Simulation summary

Crystal, Space group, Case, Functional, Remark, Result, expt.
KLiIrCl6, P312, -, DFT (LDA), doubtful: it includes the strain energy of another functional's geometry, formation energy from the elements -1.37 eV per atom, -
Mg2Ta2O7, "C2/m, monoclinic", "uniaxial strain ∥ [100]: -1.5%, transverse dimensions constant", DFT-r2SCAN, -, theoretical VBM–CBM gap 4.31 eV, -
Ni2Pd, "P2/m, monoclinic", -, TM, -, theoretical VBM–CBM gap 0.00 eV, -
Pd4Te3SeCl8, "Cm, monoclinic", -, SOGGA11-X, -, theoretical VBM–CBM gap 2.82 eV, -
MgPd5In2, "I4/mmm, tetragonal", -, PBEsol+DMFT, -, max. long-lived d moment (PM state) 0.015 Bohr magnetons; largest unscreened (instantaneous) d-shell local moment 0.607 Bohr magnetons; QP mass enhancement 1.016, -
C4H7BrINTe2, "Cc, monoclinic", -, DFT-HSE06, doubtful, me* 3.91 mₑ, -
Ti3Al, Pm-3n, -, DFT (LDA), -, theoretical VBM–CBM gap 0.00 eV, "Ti3Al (P63/mmc): band gap 0 eV (metallic, no gap)"
Ag4Ge2S4TeSe, Cm, +2% biaxial strain in the (001) plane, DFT-HSE06, -, theoretical minimum vertical band gap 1.424 eV, -
AlAsO4, "Cmcm, orthorhombic", -, SevenNet-l3i5 (machine-learned potential), -, formation energy from the elements -1.91 eV per atom, AlAsO4 (P3121): formation enthalpy -1431.1 kJ/mol (298.15 K)
TiMn2Pt, P4/mmm, spins 90° spiral, DFT-PBEsol, -, magnetization M 0.00 μ_B/atom, -
AuMnO2, R-3m, on the lattice of AuCoO2, DFT-r2SCAN, -, magnetization M 1.00 μ_B/atom, -
NiTi, P31m, +1% uniaxial strain along [0001], DFT-PBEsol, -, mean transverse normal strain -0.383 %, -